{"compound": "solid Ca(C9H10BN6)2 (C9H10BN6 has SMILES c1cnn([BH-](n2cccn2)n2cccn2)c1)", "system": "molecular crystal, space group P21/c, 4 formula units per primitive cell, hypothetical packing copied from the Sr analogue", "method": "r²SCAN+rVV10//rev-vdW-DF2", "remark": "the same calculation in rev-vdW-DF2 missed its lab check on differences between like compounds", "sublimation enthalpy at 298 K [kJ/mol]": 162.0}
{"compound": "sublimation Ga2(C3H7S)6(s) → Ga2(C3H7S)6(g) (C3H7S has SMILES CC(C)[S-])", "system": "molecular crystal, space group P-1, 1 formula unit per primitive cell, hypothetical packing copied from the Al analogue, an ordered model of a disordered crystal", "method": "r²SCAN+rVV10//rev-vdW-DF2", "remark": "the same calculation in rev-vdW-DF2 missed its lab check on differences between like compounds", "sublimation enthalpy at 298 K [kJ/mol]": 159.5}
{"compound": "solid Zr(C13H14)(OMe)(Me) (C13H14 has SMILES CC(C)(c1ccc[cH-]1)c1ccc[cH-]1)", "system": "molecular crystal, space group P21/c, 4 formula units per primitive cell", "method": "r²SCAN+rVV10//rev-vdW-DF2", "remark": "the same calculation in rev-vdW-DF2 missed its lab check on differences between like compounds", "sublimation enthalpy at 298 K [kJ/mol]": 111.0}
{"compound": "solid Ni(tmeda)(acac)2", "system": "molecular crystal, space group Pc, 2 formula units per primitive cell", "method": "PBE0-D4//rev-vdW-DF2", "remark": "the same calculation in rev-vdW-DF2 missed its lab check on differences between like compounds", "sublimation enthalpy at 298 K [kJ/mol]": 98.9}
{"compound": "solid Os(C6H8)(C6H6) (C6H8 has SMILES C1=CCCC=C1)", "system": "molecular crystal, space group P212121, 4 formula units per primitive cell, hypothetical packing copied from the Ru analogue", "method": "PBE0-D4//rev-vdW-DF2", "remark": "the same calculation in rev-vdW-DF2 missed its lab check on differences between like compounds", "sublimation enthalpy at 298 K [kJ/mol]": 87.2}
{"compound": "sublimation 1/2 Mg2(thd)2(dmamp)2(s) → MgC17H33NO3(g)", "system": "molecular crystal, space group P-1, 1 formula unit per primitive cell", "method": "PBE0-D4//rev-vdW-DF2", "remark": "the same calculation in rev-vdW-DF2 missed its lab check on differences between like compounds", "sublimation enthalpy at 298 K [kJ/mol]": 188.3}